Computed values

Crystal	System	Theory	Remark	Result
bare α-Al2O3(0001)	surface Al atom (bonded to 3 O, and to Cl of the adsorbate; 0.5 Å above the adsorbate-free surface's top heavy atom) beside reacted SiH3Cl (split into SiH3 (on O) and Cl (on Al)), coverage 0.73 per nm²	r²SCAN ΔSCF on r²SCAN+rVV10 geometries	its lab check passed, but had no case like this; other products may be lower	Al 2p3/2 relative binding energy (substrate line set to zero) -0.86 eV; Al 2p3/2 BE shift from the substrate line (initial-state part only) -1.19 eV; final-state (screening) contribution to the Al 2p3/2 binding energy shift from the substrate line 0.33 eV
bare, unpassivated (110) NiAl	surface Al atom (bonded to 6 Ni and 4 Al, and to I of the adsorbate; level with the adsorbate-free surface's top heavy atom; one of 2 alike) beside reacted TiI4 (split into I3Ti (on Ni) and I (on Al and Ni)), adsorption density 1.08 nm⁻²	PBEsol ΔSCF on r²SCAN+rVV10 geometries	its lab check passed, but had no case like this; other products may be lower	Al 2p3/2 relative binding energy (substrate line set to zero) 0.23 eV
bare, unpassivated (110) RuAl	surface Al atom (bonded to 6 Ru and 4 Al, and to Cl of the adsorbate; 0.1 Å below the adsorbate-free surface's top heavy atom; one of 2 alike) beside reacted InCl3 (split into ClIn (on Ru) and 2 × Cl (on Al and Ru)), adsorption density 1.00 nm⁻²	r²SCAN ΔSCF on r²SCAN+rVV10 geometries	its lab check passed, but had no case like this; other products may be lower	Al 2p3/2 relative binding energy (substrate line set to zero) 0.66 eV; Al 2p3/2 BE shift from the substrate line (initial-state part only) 0.79 eV; final-state (screening) contribution to the Al 2p3/2 binding energy shift from the substrate line -0.13 eV